compound; case; theory; remark; result
amorphous Ta2O5 with 4.7 OH per nm²; "reaction O-[C3H9Si]* + MoCl5 → O-MoCl4* + [C3H9Si]Cl at a full inhibitor layer of (dimethylamino)trimethylsilane (bound by SiMe3(NMe2) + H* → SiC3H9* + C2H7N; 3.9 per nm²), less one molecule per cell,, 1.27 nm² cell"; optB88-vdW//r²SCAN+rVV10; "not checked against measurements; one patch of a glass that a learned potential made; the slab has a lower form"; "transition-state energy (relative to the separated reactants) 1.73 eV; activation barrier (from the adsorbed state) 2.41 eV; reaction energy (from the separated reactants to the adsorbed products) 0.09 eV; reaction energy (from the separated reactants to the separated products) -0.22 eV"
bare ruthenium(0001); "reaction [CH3S]* + HfCp(NMe2)3 → NMe2* + [CH3S]Hf(C5H5)(NMe2)2 (HfCp(NMe2)3 = (cyclopentadienyl)tris(dimethylamido)hafnium) at a full inhibitor layer of methanethiol (bound by MeSH → CH3S* + ½ H2; 6.3 per nm²), lateral cell area: 1.57 nm²"; optB88-vdW//r²SCAN+rVV10; "not checked against measurements; from a constrained structure, not a true saddle"; "transition-state energy (relative to the separated reactants) 2.58 eV; activation barrier (from the adsorbed state) 3.41 eV"
bare Co(0001); "reaction CoCp2 → Co(C5H5)* + C5H5* (CoCp2 = bis(cyclopentadienyl)cobalt) at a full inhibitor layer of (dimethylamino)trimethylsilane (bound by SiMe3(NMe2) → SiC5H14N* + ½ H2; 2.0 per nm²), less one molecule per cell,, 1.47 nm² cell"; rev-vdW-DF2//r²SCAN+rVV10; "not checked against measurements; from a constrained structure, not a true saddle; the inhibitors move aside, over an unknown barrier"; "transition-state energy (relative to the separated reactants) 0.05 eV; activation barrier (from the adsorbed state) 1.20 eV; shift of the transition-state energy by the inhibitor (inhibited less uninhibited surface, each at its best site) 0.92 eV"
phosphosilicate glass (PSG) with P:Si = 1:8 (Si32P4O74 model); reaction Si-O + H2O → Si-OH + H-O of one molecule with one Si-O bond, single 1.62 Å bond picked for low TS energy, attacked Si 4-fold coordinated by O, leaving O 2-fold coordinated by Si, bond angle at that O 132°; r²SCAN on r²SCAN+rVV10 geometries; "barely checked against measurements; the glass is a bond-switching model; probably about 0.2 eV too low, to judge by coupled cluster on molecules"; "transition-state energy (relative to the free gas and the empty glass) 0.41 eV; activation barrier (from the molecule's lowest state beside the bond) 0.84 eV"
a-Si3N4 with an areal density of 4.3 per nm² for NH2 and 4.3 per nm² for NH; "reaction N-H* + MoCl5 → N-MoCl4* + HCl at a full inhibitor layer of benzotriazole (bound by benzotriazole + NH2* → C6H4N3* + NH3; 3.4 per nm²), less one molecule per cell,, lateral cell area: 1.16 nm²"; optB88-vdW//r²SCAN+rVV10; "not checked against measurements; from a constrained structure, not a true saddle; its edge-sharing tetrahedra may be unusually reactive; one patch of a glass that a learned potential made; the products lie above the transition state; the slab has a lower form"; "transition-state energy (relative to the separated reactants) -0.96 eV; shift of the transition-state energy by the inhibitor (inhibited less uninhibited surface, each at its best site) 0.06 eV"
bare tungsten(110); "reaction HfCp(NMe2)3 → Hf(C5H5)(NMe2)2* + NMe2* (HfCp(NMe2)3 = (cyclopentadienyl)tris(dimethylamido)hafnium) at a full inhibitor layer of octylphosphonic acid (bound by OctPO3H2 → PC8H18O3* + ½ H2; 5.4 per nm²), lateral cell area: 1.48 nm²"; rev-vdW-DF2//r²SCAN+rVV10; "not checked against measurements; a structure isn't fully relaxed; a surface atom is drawn up, over an unknown barrier; from a constrained structure, not a true saddle; its electronic state is in doubt"; "transition-state energy (relative to the separated reactants) 13.58 eV; activation barrier (from the adsorbed state) 14.10 eV; shift of the transition-state energy by the inhibitor (inhibited less uninhibited surface, each at its best site) 15.96 eV"
amorphous Al2O3 with 7.2 OH/nm²; "reaction [CHO2]* + MoO2Cl2 → Cl* + [CHO2]MoO2Cl* at a full inhibitor layer of HCOOH (bound by HCOOH + OH* → CHO2* + H2O; 4.5 per nm²), lateral cell area: 1.11 nm²"; ωB97M-V//r²SCAN+rVV10; "not checked against measurements; an unconfirmed saddle; one patch of a glass that a learned potential made; the slab has a lower form"; "transition-state energy (relative to the separated reactants) 0.31 eV; activation barrier (from the adsorbed state) 1.40 eV"
bare TiN(100) surface; "reaction Ru(tmm)(CO)3 → Ru(tmm)(CO)2* + CO* (Ru(tmm)(CO)3 = tricarbonyl(trimethylenemethane)ruthenium) at a full inhibitor layer of butanethiol (bound by BuSH → C4H9S* + ½ H2; 5.6 per nm²), less one molecule per cell,, lateral cell area: 1.78 nm²"; r²SCAN+rVV10; "not checked against measurements; a structure isn't fully relaxed; from a constrained structure, not a true saddle; the inhibitors move aside, over an unknown barrier; the reference layer relaxed to a lower form; the true top may be higher"; "transition-state energy (relative to the separated reactants) 2.19 eV; activation barrier (from the adsorbed state) 2.64 eV; shift of the transition-state energy by the inhibitor (inhibited less uninhibited surface, each at its best site) 2.96 eV"